Simulation summary

r2SCAN+rVV10 gives AcMgSnH (actinium magnesium tin hydride) (No. 156) a volume per atom of 22.8 Å³/atom.
r2SCAN+rVV10 predicts that LiGeBr3 (No. 148) has a volume per atom of 26.1 Å³/atom.
r²SCAN gives AgScS2 (silver scandium sulfide) (No. 62) a volume per atom of 20.0 Å³/atom.
r2SCAN+rVV10 predicts that Li2SnF4 (lithium tin fluoride) (No. 71) has a volume per atom of 13.0 Å³/atom.
PBEsol predicts that phosphoryl nitride (No. 9) has a volume per atom of 12.7 Å³/atom.
r2SCAN+rVV10 gives Cs2AgGeBr4Cl2 (No. 139) (NSP calculation) a volume per atom of 30.0 Å³/atom.
r²SCAN predicts that LaCBr (No. 12) has a volume per atom of 26.3 Å³/atom.
r²SCAN predicts that intermetallic ScTaRh2 (No. 225) has a volume per atom of 16.2 Å³/atom.
r²SCAN predicts that K2LaO(AsO4) (No. 46) has a volume per atom of 16.6 Å³/atom.
r²SCAN gives hafnium tin carbide (No. 166) a volume per atom of 17.5 Å³/atom.
r²SCAN gives NbMo5 (Cmmm) a volume per atom of 16.0 Å³/atom.
HSE06 predicts that YCd2SbO6 (No. 146) has a volume per atom of 13.1 Å³/atom.
r²SCAN predicts that lithium metathiogermanate (No. 9) has a volume per atom of 20.3 Å³/atom.
r2SCAN+rVV10 predicts that Li3BiTe3 (lithium bismuth telluride) (No. 161) has a volume per atom of 28.3 Å³/atom.
r²SCAN gives intermetallic Li6Cu8Zn15 (No. 166) a volume per atom of 12.7 Å³/atom.
PBE0 gives AgNbMoO6 (silver niobium molybdenum oxide) (No. 4) a volume per atom of 12.9 Å³/atom.